DFT results

Calculations on the reaction (MeCp)* → cyclo[C(CH2)CHCHCHCH]* + H* on Ru(0001) with harmonic transition-state theory on optB88-vdW//rev-vdW-DF2 (remark: the same calculation in rev-vdW-DF2 missed its lab check on barriers) yield a log10(kf/s⁻¹) at 200 °C of 10.8, a log10(kf/s⁻¹) at 300 °C of 11.1, a log10(kf/s⁻¹) at 400 °C of 11.4 and a log10 of the reverse reaction rate per site in s⁻¹ at unit coverages and 300 °C of 6.4.

Calculations on the reaction Ti(HBr)(NH)* → Ti(NH)* + HBr* on N/Ti-terminated TiN(100) with harmonic transition-state theory on r2SCAN+rVV10//rev-vdW-DF2 (remark: the same calculation in rev-vdW-DF2 missed its lab check on barriers; freeing the products takes more than this barrier; a reactant or product has no intact minimum) yield a log10(kf/s⁻¹) at 200 °C of 8.4, a log10(kf/s⁻¹) at 300 °C of 9.3 and a log10(kf/s⁻¹) at 400 °C of 9.9.

With harmonic transition-state theory on RPBE//rev-vdW-DF2, we obtain for the reaction MoO2(acac)* → MoO(acac)* + O* on Mo(110) (acac: acetylacetonate) (remark: the barrier may be too low, as DFT didn't follow the whole path) a log10(kf/s⁻¹) at 200 °C of 13.0, a log10(kf/s⁻¹) at 300 °C of 13.1, a log10(kf/s⁻¹) at 400 °C of 13.1 and a log10 of the reverse reaction rate per site in s⁻¹ at unit coverages and 300 °C of 1.2.

With harmonic transition-state theory on RPBE//rev-vdW-DF2, we obtain for the reaction Ir(EtCp)(cod)* → Ir(EtCp)* + cod* on Si-terminated IrSi(011) (axes b < a < c) (cod: 1,5-cyclooctadiene) (remark: the path may rise further; the barrier may be far too high, as the path may not begin at the reactant's lowest pose; only an estimate, as no saddle converged; the reactant is unbound in this method, so this means little) a log10(kf/s⁻¹) at 200 °C of 7.5, a log10(kf/s⁻¹) at 300 °C of 8.3 and a log10(kf/s⁻¹) at 400 °C of 8.8.

Calculations on the reaction CCHCHCO* → CCHCHC* + O* on Rh(111) with harmonic transition-state theory on rev-vdW-DF2 (remark: this method missed its lab check on barriers) yield a log10(kf/s⁻¹) at 200 °C of -4.5, a log10(kf/s⁻¹) at 300 °C of -1.4, a log10(kf/s⁻¹) at 400 °C of 0.9 and a log10 of the reverse reaction rate per site in s⁻¹ at unit coverages and 300 °C of -1.5.

With harmonic transition-state theory on RPBE//rev-vdW-DF2, we obtain for scission of chemisorbed SiH₂N(CH₃)₂ into adsorbed N(CH₃)₂ and adsorbed SiH₂ on CsCl-type RuSi(110) with Ru/Si termination (remark: the saddle has no imaginary mode on a rigid slab) a log10(kf/s⁻¹) at 200 °C of 2.0, a log10(kf/s⁻¹) at 300 °C of 4.0, a log10(kf/s⁻¹) at 400 °C of 5.4 and a log10 of the reverse reaction rate per site in s⁻¹ at unit coverages and 300 °C of 11.8.

With harmonic transition-state theory on r2SCAN+rVV10//rev-vdW-DF2, we obtain for bond scission in Mo(HF)(NH)* to give Mo(NH)* and HF* on a β-Mo₂N(001) slab terminated by Mo and N atoms (remark: the same calculation in rev-vdW-DF2 missed its lab check on barriers) a log10(kf/s⁻¹) at 200 °C of 8.3, a log10(kf/s⁻¹) at 300 °C of 9.1 and a log10(kf/s⁻¹) at 400 °C of 9.7.

With harmonic transition-state theory on rev-vdW-DF2, we obtain for the dissociation of adsorbed CH₃NCH into adsorbed CH₂NCH and H on Ir(111) (remark: this method missed its lab check on barriers) a log10(kf/s⁻¹) at 200 °C of 5.1, a log10(kf/s⁻¹) at 300 °C of 6.4, a log10(kf/s⁻¹) at 400 °C of 7.3 and a log10 of the reverse reaction rate per site in s⁻¹ at unit coverages and 300 °C of 7.3.

With harmonic transition-state theory on rev-vdW-DF2, we obtain for the conversion of adsorbed AlH(CH₃)₂Br and adsorbed TiBr₃ into adsorbed Al(CH₃)₂Br and adsorbed TiHBr₃ on Al-terminated Al₃Ti(110) (remark: this method missed its lab check on barriers; the program warned about an electronic state; the path may rise further; only an estimate, as no saddle converged; further bonds break past the saddle) a 200 °C forward rate constant per site at unit coverages, log10(k/s⁻¹) of 6.5, a 300 °C forward rate constant per site at unit coverages, log10(k/s⁻¹) of 7.6 and a 400 °C forward rate constant per site at unit coverages, log10(k/s⁻¹) of 8.4.

With harmonic transition-state theory on RPBE//rev-vdW-DF2, we obtain for the dissociation of adsorbed CCHCHC into adsorbed CCHCC and H on W(110) a log10(kf/s⁻¹) at 200 °C of 2.6, a log10(kf/s⁻¹) at 300 °C of 4.4, a log10(kf/s⁻¹) at 400 °C of 5.6 and a log10 of the reverse reaction rate per site in s⁻¹ at unit coverages and 300 °C of 3.6.

Calculations on the reaction WO(OH)* → WO* + OH* on Si-terminated tetragonal WSi2(112) with harmonic transition-state theory on optB88-vdW//rev-vdW-DF2 (remark: the same calculation in rev-vdW-DF2 missed its lab check on barriers) yield a log10(kf/s⁻¹) at 200 °C of 7.7, a log10(kf/s⁻¹) at 300 °C of 8.6, a log10(kf/s⁻¹) at 400 °C of 9.2 and a log10 of the reverse reaction rate per site in s⁻¹ at unit coverages and 300 °C of 6.3.

With harmonic transition-state theory on optB88-vdW//rev-vdW-DF2, we obtain for the reaction Al(Me-amd)* → Al* + Me-amd* on Al-terminated θ-CuAl2(001) precovered with 10.9 Al per nm² (1.46 nm² cell, Me-amd: N,N'-dimethylacetamidinate) (remark: the same calculation in rev-vdW-DF2 missed its lab check on clean surfaces' barriers; the surface itself rearranges; the saddle has no imaginary mode on a rigid slab) a log10(kf/s⁻¹) at 200 °C of 6.9, a log10(kf/s⁻¹) at 300 °C of 8.0 and a log10(kf/s⁻¹) at 400 °C of 8.8.

Calculations on the splitting of surface-bound SiHI₂ into surface-bound SiI₂ and one hydrogen adatom on the nickel/silicon-terminated (010) face of NiSi (b the shortest axis, c the longest) with harmonic transition-state theory on RPBE//rev-vdW-DF2 (remark: a bond is so stretched that an adsorbate may be little more than its pieces; the barrier may be far too high, as the path may not begin at the reactant's lowest pose) yield a log10(kf/s⁻¹) at 200 °C of 11.3, a log10(kf/s⁻¹) at 300 °C of 11.6 and a log10(kf/s⁻¹) at 400 °C of 11.9.

With harmonic transition-state theory on r2SCAN+rVV10//rev-vdW-DF2, we obtain for MoO₂Cl(ads) → MoO₂(ads) + Cl(ads) on Si-terminated Mo₃Si(110) (remark: the same calculation in rev-vdW-DF2 missed its lab check on barriers) a log10(kf/s⁻¹) at 200 °C of 8.3, a log10(kf/s⁻¹) at 300 °C of 9.1, a log10(kf/s⁻¹) at 400 °C of 9.6 and a log10 of the reverse reaction rate per site in s⁻¹ at unit coverages and 300 °C of 9.1.

Calculations on the reaction AlH(N(CH3)2)2* → AlH(N(CH3)2)* + N(CH3)2* on Al/Rh-terminated RhAl(110) with harmonic transition-state theory on r2SCAN+rVV10//rev-vdW-DF2 (remark: the same calculation in rev-vdW-DF2 missed its lab check on barriers) yield a log10(kf/s⁻¹) at 200 °C of 5.7, a log10(kf/s⁻¹) at 300 °C of 7.2, a log10(kf/s⁻¹) at 400 °C of 8.2, a log10 of the reverse reaction rate per site in s⁻¹ at unit coverages and 300 °C of 9.6 and a log10 of the reactive uptake coefficient per gas-surface collision at T = 300 °C of 0.0.

Calculations on CH₃CCH₃* dissociation into CH₃CCH₂* and H* on the Si-terminated C49-TiSi₂(021) surface (a < c < b) with harmonic transition-state theory on RPBE//rev-vdW-DF2 yield a log10(kf/s⁻¹) at 200 °C of 7.8, a log10(kf/s⁻¹) at 300 °C of 8.7, a log10(kf/s⁻¹) at 400 °C of 9.3 and a log10 of the reverse reaction rate per site in s⁻¹ at unit coverages and 300 °C of 6.2.